wurtzite BeO, pair made of a B-on-Be substitution and the H interstitial (B_Be–H_i), q = -2 | r2SCAN (remark: such values missed their lab check, which had only other elements; functionals differ on Be's initial-state shifts) | initial-state chemical shift of the beryllium 1s binding energy for one atom 2.0 Å from the centre of the defect, referenced to the perfect lattice: -2.83 eV | initial-state chemical shift of the beryllium 1s binding energy for one atom 2.4 Å from the centre of the defect, referenced to the perfect lattice: -1.16 eV | initial-state chemical shift of the beryllium 1s binding energy for one atom 2.5 Å from the centre of the defect, referenced to the perfect lattice: -0.68 eV | initial-state chemical shift of the beryllium 1s binding energy for one atom 2.6 Å from the centre of the defect, referenced to the perfect lattice: -1.54 eV | initial-state Be 1s ΔBE referenced to the defect-free host (1 atom, distance to defect center 2.7 Å, algebraic minimum over 2 nonequivalent sites at that distance): -1.71 eV | initial-state Be 1s core-level binding energy shift relative to the pristine crystal for an atom 2.7 Å from the defect center (higher value of 2 inequivalent site types at that distance): -1.37 eV